aqueous ligand exchange [TiCl2(H2O)4]²⁺ + Cl⁻ → [TiCl3(H2O)3]⁺ + H2O by LC-ωPBE-D3(BJ)/SMD//B3LYP-D4 with no outer waters (remark: the same calculation in ωB97M-V/SMD missed its lab check; the method's mean absolute error on like measurements is 8.8 log units) => log K for binding at 25 °C 15.9
slab model of the tetragonal Hf0.5Zr0.5O2 (100) surface (P42/nmc, free-standing, 6 cation layers), indexed on a 3.6 × 3.6 × 5.2 Å cell, Hf and Zr in alternate planes, bare by r2SCAN+rVV10 (remark: not checked against measurements) => parent bulk phase energy with the monoclinic (P21/c) bulk set to zero 94.5 meV per cation
gas-phase dissociative electron attachment e⁻ + Ru(allyl)Br(CO)2 → Ru(allyl)(CO)2⁻ + Br by ωB97M-V//ωB97X-D3(BJ) (remark: not checked against measurements) => thermodynamic energy threshold E_thr at 0 K 0.98 eV
amorphous In-Ga-Zn oxide (In:Ga:Zn = 5:1:3), O atom (of a hydroxyl; neighbours In at 2.18 Å (which has 6 O), In at 2.20 Å (5 O), Zn at 2.33 Å (5 O); H at 0.983 Å; 0.98 Å from the defect) at interstitial H (charge +1; as a hydroxyl; nearest metals In at 2.5 Å, In at 2.7 Å, Zn at 2.8 Å, In at 2.9 Å and In at 3.0 Å) by r2SCAN ΔSCF (remark: a learned potential made the glass; without the cell's charged background, about 0.2 eV higher per unit of positive charge) => O 1s core-level binding energy shift relative to the O average in the defect-free film 1.68 eV
the aqueous cleavage of the Ge-Ge bond of GeH(GeH3)(OH)-GeH3 (a cluster model of germanium) by HF, 3 further explicit waters, etchant at 1 mol/L, direct path with no adduct by ωB97M-V/C-PCM//B3LYP-D4 (remark: this method missed its lab check) => free energy of the pre-reaction complex with respect to the isolated reactants at 25 °C 25.1 kJ mol⁻¹, transition-state free energy relative to infinitely separated reactants at 25 °C (Ge–F bond forms as Ge–Ge bond breaks, with 2 H transfers) 145.4 kJ mol⁻¹, ΔGPC relative to isolated reactants (T = 25 °C) 8.4 kJ mol⁻¹
beta-SiC, point defect Mg_i, charge +2 by HSE06 hybrid DFT => nearest-neighbor Mg–C distance (4 C atoms) 1.94 Å, force constant k of the Mg–C stretch (4 nearest C atoms) 12.6 eV/Å², nearest-neighbor Mg–Si distance (6 Si atoms) 2.34 Å, force constant k of the Mg–Si stretch (6 nearest Si atoms) 9.5 eV/Å²
gaseous PtI2 by ωB97M-V//PBE0-D3(BJ) (remark: spin-orbit coupling is treated only roughly) => ground-state spin multiplicity (2S+1) 3
hydroxylated α-Al2O3(0001), with 15.3 bridging OH per nm², Al atom (in C3H8AlO2; bonded to 2 O, and to 3 O of the surface) of the adsorbed product of the step O-AlMe(OiPr)* + H2O → O-Al(OH)(OiPr)* + CH4 (earlier: AlMe2(OiPr) monomer binds at O-H and loses Me as CH4), coverage 0.73 per nm² by PBEsol ΔSCF on r2SCAN+rVV10 geometries (remark: its lab check passed, but had no case like this; its calibration, in a metal, may not carry over; the product may have lower forms) => Al 2p3/2 binding energy (referenced to the vacuum level of the adsorbate-free surface, calibrated to one measured line) 77.54 eV
Langmuir–Hinshelwood step Al(N(CH3)2)3* + TiCl4* → Al(N(CH3)2)3Cl* + TiCl3* on the Al-terminated Al3Ti(110) slab by optB88-vdW//rev-vdW-DF2 (remark: the same calculation in rev-vdW-DF2 missed its lab check) => activation barrier from reactants adsorbed at infinite separation 1.17 eV
bare W(110), surface W atom (bonded to H and 10 W, and to C of the adsorbate; level with the adsorbate-free surface's top heavy atom; one of 3 alike) beside intact adsorbed (2,4-dimethylpentadienyl)(ethylcyclopentadienyl)ruthenium, coverage 0.88 per nm² by r2SCAN on r2SCAN+rVV10 geometries (remark: partly dissociated, with a bond stretched by over 18%) => Bader atomic charge q(W) in the electronic ground state 0.15 e, W Bader charge (core-hole state, incl. hole charge) -0.44 e, CLS_max − CLS_min for W 4f7/2 over like atoms (initial state) 0.09 eV
dissociative attachment process e + CHBr2 → Br⁻ + CHBr in the gas phase by PBE0-D3(BJ)//ωB97X-D3(BJ) (remark: not checked against measurements; a ground state's spin is unsure) => thermodynamic energy threshold E_thr at 0 K 0.02 eV
the reaction Mo(CH3NCH2)(N(CH3)2)* → Mo(N(CH3)2)* + CH3NCH2* on Mo/N-terminated β-Mo2N(001) by rev-vdW-DF2 (remark: this method puts whole depositions too far uphill) => ΔE_rxn (species adsorbed separately) 0.60 eV
adsorbed O atom on the bare (111) surface of nickel, coverage 1.20 per nm² by vdW-DF2 => min. d(O–Ni), adsorbate O to surface Ni 1.86 Å
polar o-ZrO2 with 6.25% of the cations replaced by Y and 1.56% of the O sites left vacant as compensation, (001) film at -3% biaxial strain, one quasi-random Zr30Y2O63 cell, uniform polarization reversal through the tetragonal structure by r2SCAN+rVV10 (remark: not checked against measurements) => barrier height for polarization switching 34.5 meV per formula unit, end-point energy difference of the switching path (final minus initial) at fixed dopant arrangement 18.1 meV per formula unit, Ps along c (ΔP/2) 56.5 μC/cm²
pair of neutral S and Ta atoms in vacuum, lowest electronic state found, relative to the separate atoms by scalar-relativistic MP2 (remark: not checked against measurements) => potential energy of interaction with the atoms 0.45 Å apart 2249.7 eV, potential energy of interaction with the atoms 0.5 Å apart 1610.8 eV, potential energy of interaction with the atoms 0.6 Å apart 875.5 eV, potential energy of interaction with the atoms 0.7 Å apart 514.6 eV, potential energy of interaction with the atoms 0.8 Å apart 316.3 eV
Si3Ge (P-4m2) with Sn on 2.08% of the Ge sites (2.5×10²⁰ cm⁻³), ordered alloy, periodic array of neutral dopants, at the undoped r2SCAN lattice, no spin-orbit coupling by TASK on r2SCAN geometries (remark: not checked against measurements) => number of free carriers per dopant atom in the host bands 0.00
atomic N on the Ru(0001) surface, 1.7 N atoms/nm², most stable site by rev-vdW-DF2 => vibrational wavenumber of N in the frozen host (lowest of its three modes) 482 cm^-1, second lowest of the three N normal-mode frequencies in a rigid host 483 cm^-1, highest of the three vibrational frequencies of N (host atoms fixed) 543 cm^-1
magnesium-substituted zincblende Al0.67Sc0.33N with a cation-site dopant fraction of 12.5% balanced by vacancies at 4.17% of the nitrogen positions, stress-free, one quasi-random Al26Sc16Mg6N46 cell by DFT-LDA (remark: not checked against measurements) => a-axis lattice constant 4.557 Å
an isolated pair of neutral Ar and Ru atoms, lowest electronic state found, relative to the separate atoms by scalar-relativistic LDA (remark: not checked against measurements) => potential energy of interaction with the atoms 2 Å apart 0.724 eV, potential energy of interaction with the atoms 2.2 Å apart 0.170 eV, potential energy of interaction with the atoms 2.4 Å apart 0.143 eV, potential energy of interaction with the atoms 2.6 Å apart -0.024 eV, potential energy of interaction with the atoms 2.8 Å apart -0.082 eV, potential energy of interaction with the atoms 3 Å apart -0.095 eV
O2* → 2 O* on Pt(111) by RPBE//rev-vdW-DF2 => activation energy from the adsorbed reactant 0.35 eV, transition-state energy relative to the gas-phase reactant 0.33 eV
C on O's site in a stack of amorphous Al2O3 between W(110) electrodes with 6.2 more O per nm², 1.2 Å from the electrode's outer plane at interface 1, at a site bonded to 1 Al + 3 W, 8.8×10¹³ per cm² by r2SCAN meta-GGA (remark: one site in one model; unstable Bader basins) => defect-induced gain in Bader electrons of the electrode -0.32, net Bader charge of the C atom -1.79 e
the gas-phase dissociative ionization e⁻ + SeMe(SMe) → Se(SMe)⁺ + CH3 + 2 e⁻ by B2GP-PLYP-D3(BJ)//ωB97X-D3(BJ) (remark: not checked against measurements) => thermodynamic energy threshold E_thr at 0 K 10.66 eV
4-formula-unit SrTiO3 perovskite supercell with 1 Zr substituted for Ti, (111) film at 0% biaxial strain, space group P1, pseudocubic axes a ≤ b ≤ c by PBEsol on r2SCAN+rVV10 geometries (remark: not checked against measurements; for one orientation of the dopants) => average Born effective charge of Sr along the a axis 2.51 e, mean strontium dynamical effective charge along the b axis 2.51 e, average Born effective charge of Sr along the c axis 2.59 e, average Born effective charge of Zr along the a axis 6.47 e, mean zirconium dynamical effective charge along the b axis 6.50 e, average Born effective charge of Zr along the c axis 6.56 e
wurtzite AlN with silicon substituted on 6.25% of cation sites and a compensating cation-vacancy concentration of 2.08% of cation sites, (0001) film at -2% biaxial strain, one quasi-random Al44Si3N48 cell by DFT-LDA (remark: the same calculation in r2SCAN+rVV10 missed its lab check) => k_t² 4.7 %
Ta adatom on free-standing monolayer 2H-WSe2 by HSE06 hybrid DFT => thermodynamically stable charge state with the Fermi level at mid-gap 0.00 e, q_max (stable charge states) 1 e, lower limit of the stable charge-state range -1 e
aqueous-phase scission by H3PO4 of the In–N linkage in the [In(OH)3–NH2]⁻ cluster representing InN in basic solution, 3 further explicit waters, etchant at 1 mol/L, a path on which the metal first binds the new group by r2SCAN-D4/SMD//B3LYP-D4 (remark: this method missed its lab check; the metal has fewer neighbors than in many solids, so may react far more easily than its film; the metal may hold too few waters; ωB97M-V's barriers on metals are below measured ones) => ΔG‡ at 25 °C (maximum rise in G from the reactants or any prior minimum) 51.7 kJ mol⁻¹, common logarithm of the transition-state theory (TST) rate per bond per second in 1 molar etchant at 25 °C 3.7
tantalum silicide (Ta2Si) (I4/mcm), Si_Ta-V_Ta pair by RPBE (remark: the same calculation in r2SCAN missed its lab check on diffusion in compounds; a lower path may exist) => Em in the basal plane 3.54 eV, Ea for diffusion in the a–b plane, formation energy included, stoichiometric material at 300 °C 7.70 eV, basal-plane migration barrier relative to the lowest metastable state on the path 2.97 eV, c-axis migration barrier 3.18 eV, activation energy for diffusion along c (formation + migration), stoichiometric crystal at 300 °C 7.34 eV, Em (∥ c) from the lowest metastable minimum on the path 2.75 eV
aluminum nitride (AlN), point defect B_Al, charge +1, spin 1/2, about Cs symmetry, nucleus: N with 1 B at 1.53 Å and 3 Al at 1.95 to 1.99 Å, 3.18 Å from the atom with the most spin by HSE06 hybrid DFT => ¹⁴N isotropic hyperfine coupling constant 1.54 MHz, ¹⁴N anisotropic hyperfine constant b (A∥ = a + 2b) 1.15 MHz, ¹⁴N nuclear quadrupole coupling constant -1.25 MHz, quadrupole asymmetry parameter 0.81, Voronoi atomic spin population ρ 0.019 electrons, Ns↑ − Ns↓ in the atom's PAW sphere 0.001 electrons
amorphous In-Ga-O with In:Ga = 3:1, O atom (bonded to 2 In and 2 Ga at 1.85 to 2.60 Å), defect-free, quenched sample 4 by HSE06 on r2SCAN geometries (remark: such values missed their lab check; a learned potential made the glass) => ¹⁷O quadrupolar coupling constant C_Q 2.92 MHz
MgO (Fm-3m), interstitial N by r2SCAN with HSE06 band edges (remark: a lower state may be missing; an unsure finite-size correction; the carriers may be the host's own; a charge may not be stable; the host's gap may be too narrow) => trap level Et − Ev (3+/+) 0.35 eV, trap depth Ec − Et (3+/+) 6.19 eV
gaseous AlH(OH2)⁺, doublet, cation of: aquahydridoaluminium by ωB97X-D3(BJ) => zero-point energy 0.839 eV, lowest vibrational frequency in the harmonic approximation 365 cm^-1, highest harmonic frequency 3813 cm^-1
β-Si3N4(0001) with 6.0 NH2 and 6.0 NH per nm², N atom (in C6H20N4Ta; bonded to 2 H and Ta; accepting an H bond from N) of the adsorbed product of the step N-Ta(NMe2)4* + NH3 → N-Ta(NH2)(NMe2)3* + HNMe2 (earlier: Ta(NMe2)5 binds at N-H and loses NMe2 as HNMe2), coverage 0.67 per nm² by r2SCAN ΔSCF on r2SCAN+rVV10 geometries (remark: not checked against measurements; the product may have lower forms) => ΔEB(N 1s) relative to N bound to 3 H in NH3(g) -3.63 eV, N 1s initial-state shift vs. N bound to 3 H in NH3(g) -0.80 eV, N 1s final-state shift (screening part only) vs. N bonded to 3 H in NH3(g) -2.83 eV